formula  symmetry  theory  computed band gap [eV]
ordered Ge0.25Si0.75O2  C2, no. 5  PBEsol+D3  4.86